First-principles data

V2GaC MAX phase, Mn_Ga, 1 of 8 replaced / PBEsol / substitution energy: 1.31 eV
monoclinic Bi2Si2O7 (C2/m), Sn_Si, 1 of 6 replaced / PBEsol / substitution energy: 4.66 eV
tetragonal CsCaHF2 (P4/mmm), Bi_Ca, 1 of 6 replaced / optB88-vdW (remark: doubtful: it includes the strain energy of another functional's geometry) / substitution energy: 6.69 eV
tetragonal Pb2SSe (P4mm), Cl_S, 1 of 8 replaced / HSE06 (remark: doubtful: it includes the strain energy of another functional's geometry) / substitution energy: -0.20 eV
hexagonal Mg4Pt2InAl (P-6m2), Sn_In, 1 of 4 replaced / r2SCAN / substitution energy: -0.18 eV
Sn2GeSeTe2 (P3m1), P substituting for Se (next to 6 Sn), 1 in 6 / r2SCAN / substitution energy: 1.12 eV
orthorhombic Cu2GaAlO4 (Imm2), Hg_Cu (site 2 of 3), 1 of 8 replaced / HSE06 (remark: doubtful: it includes the strain energy of another functional's geometry) / substitution energy: 2.43 eV
rhombohedral Hf5TiN6 (R32), Zr_Hf (site 1 of 2), 1 of 20 replaced / PET-OMat-S (machine-learned potential) / substitution energy: 0.05 eV
orthorhombic CdP2, Al_Cd, 1 of 8 replaced / BEEF-vdW (remark: doubtful: it includes the strain energy of another functional's geometry) / substitution energy: 0.43 eV
monoclinic Ga3AlPAs3 (Pc), Sn_Al, 1 of 4 replaced / HSE06 / substitution energy: 1.53 eV
rhombohedral In4Te2SeS (R3m), I_Te (site 2 of 2), 1 of 8 replaced / PBEsol+D3 (remark: doubtful: it includes the strain energy of another functional's geometry) / substitution energy: 0.03 eV
monoclinic Sc2Ag3Ga2 (C2/m), Hg_Ga, 1 of 8 replaced / PET-OMat-S (machine-learned potential) / substitution energy: 0.81 eV
monoclinic Cd5S3Se2 (C2), In_Cd (site 1 of 3), 1 of 15 replaced / PET-OMat-S+D3(BJ) (machine-learned potential) / substitution energy: 0.31 eV
cubic TaCoGe (F-43m), Ru_Co, 1 of 8 replaced / r2SCAN+rVV10 / substitution energy: 1.28 eV
PtZn2Al (P63/mmc), Si substituting for Al, 1 in 8 / AM05 (remark: doubtful: it includes the strain energy of another functional's geometry) / substitution energy: 0.27 eV
orthorhombic CrSbS3 (Pnma), Br_S (next to 2 Cr and 1 Sb), 1 of 24 replaced / HSE06 (remark: doubtful: it includes the strain energy of another functional's geometry) / substitution energy: 0.51 eV
tetragonal La3In4Ge (I4/mcm), Sn_In, 1 of 16 replaced / r2SCAN / substitution energy: -0.44 eV
trigonal InGeO3 (P-31m), Al_Ge, 1 of 6 replaced / PBEsol / substitution energy: -1.14 eV
monoclinic In4Al3As2Sb5 (Cm), Pb_In (site 3 of 4), 1 of 12 replaced / HSE06 (remark: doubtful: it includes the strain energy of another functional's geometry) / substitution energy: 1.22 eV
beta-MoGe2 (I4/mmm), Nb substituting for Mo, 1 in 9 / r2SCAN / substitution energy: -0.39 eV
hexagonal Mg3In (P63/mmc), Pb_In, 1 of 12 replaced / vdW-DF2 (remark: doubtful: it includes the strain energy of another functional's geometry) / substitution energy: 0.12 eV
ZrIrPt2 (P4/mmm), Nb substituting for Zr, 1 in 8 / HSE06 / substitution energy: 1.31 eV
monoclinic FeSeS (P21/c), Cl_S, 1 of 8 replaced / r2SCAN / substitution energy: 1.06 eV
delta′-Ti2N (I41/amd), Ta_Ti, 1 of 20 replaced / BEEF-vdW (remark: doubtful: it includes the strain energy of another functional's geometry) / substitution energy: 0.73 eV